Crystal & Space group & System & Functional & Result & observed \\
\hline
RhInCu₂ & Pmm2 & using the RhAgCu₂ cell parameters & r2SCAN & average nearest-neighbour interatomic distance 2.588 angstrom; ⟨d_NN⟩ (In site, 12-fold coordination) 2.692 angstrom & - \\
K₂O & Pnma & - & BEEF-vdW & bulk elastic modulus 22 GPa & - \\
graphite (C) & P63/mmc & +0.75% uniaxial strain along [1-100] & LDA (VWN) & calculated bandgap 0.00 eV & unstrained C (graphite, P63/mmc): band gap 0.0 eV (0 K) \\
Pd₂Ni₂GeTa & P4mm & - & BEEF-vdW & mean atomic volume 15.0 Å³ per atom & - \\